RbIO3 (R3m); r²SCAN+D4; lowest q = 0 optical phonon frequency ν_opt (minus sign if imaginary) 81.84 cm-1; average high-frequency dielectric constant 3.392; n_∞ (orientational average) 1.842; birefringence Δn (n_e − n_o) -0.137